Computed values

HSE06//r²SCAN+rVV10 gives the reaction O(surface) + F2(g) → 2 F(surface) + 1/2 O2(g) on rearranged form of fluorinated rutile TiO2(110), with terminal F and bridging F, after replacing 1.7 O per nm² by 2 F each (1.15 nm² cell) (remark: not checked against measurements; a rebuilt layer, which a real surface needn't reach; sensitive to the slab's thickness) a ΔE_r averaged over coverage from 0 to this value of -4.13 eV. HSE06 gives O vacancy close to the Si(001)/Si4O5N2 interface (at a depth of 2.7 Å in amorphous Si4O5N2 from interface 2, 2-fold coordinated by Si) (remark: one site in one model; a lower state of another sort isn't counted; this method missed its lab check) an effective correlation energy U for defect charge q = +1 of -0.24 eV. r²SCAN+rVV10 gives a 5-atom Ni cluster on graphene (unreacted with the surface) (remark: this method missed its lab check) an energy of the heaped or upright form less the flat-lying form of -0.95 eV. r²SCAN+rVV10 gives P42/nmc tetragonal Hf0.5Zr0.5O2, Mg on 3.12% of cation sites, compensating O vacancies on 1.56% of O sites (epitaxially strained to the (111) plane of the polar phase at -2% biaxial strain, in its own lowest-energy orientation, single Zr16Hf15MgO63 SQS) (remark: the tetragonal cell is distorted, and is tetragonal only on average) a mean Born dynamical charge of Mg of 2.26 e, a mean Born dynamical charge of Hf of 5.19 e, a mean Born dynamical charge of Zr of 5.32 e and a mean Born dynamical charge of O of -2.62 e. r²SCAN ΔSCF on r²SCAN+rVV10 geometries gives a C atom (bonded to 2 H, O and C) of gaseous 2-dimethylaminoethanol (Hdmae) (isolated molecule) a C 1s BE (vs. E_vac, one-point calibration to experiment) of 291.95 eV, a carbon 1s core-electron binding energy shift (ΔCEBE) from C bonded to 4 H in gaseous CH4 of 1.11 eV, an initial-state component of the C 1s binding energy shift with respect to C coordinated by 4 H atoms in gaseous CH4 of 1.71 eV and a final-state contribution to the C 1s core-level shift relative to C bonded to 4 H in gas-phase CH4 of -0.60 eV. ωB97M(2)//PBE0-D3(BJ) gives the gas-phase reaction Pb(NMe2)2 → Pb(NMe2) + NMe2 (remark: not checked against measurements) an enthalpy of bond dissociation at 298 K of 197.8 kJ mol⁻¹. r²SCAN ΔSCF predicts that aluminum at the silicon position (Al_Si) in zircon (O4SiZr) (charge -1, atom: O with 1 Al at 1.73 Å and 2 Zr at 2.04 to 2.20 Å, 1.7 Å from the defect) (remark: such values missed their lab check) has an O 1s BE shift vs. pristine crystal of -1.15 eV, an initial-state O 1s binding-energy shift with respect to the pristine crystal of -0.97 eV and a screening contribution to the O 1s binding-energy shift with respect to the pristine crystal of -0.18 eV. r²SCAN+rVV10 gives HfO2:(Gd,Nb) in the polar Pca2₁ phase, on 12.5% and 12.5% of cation sites respectively (zero pressure, single Hf24Gd4Nb4O64 SQS realization, uniform (no nucleation or domain walls) switching via Pbcm with through-plane O displacement past the cations) (remark: this method missed its lab check; real films switch at far lower fields) an intrinsic switching field from the maximum slope of the energy path, forward of 15.5 MV/cm and an intrinsic E_c from the steepest slope of the path (backward) of 15.8 MV/cm.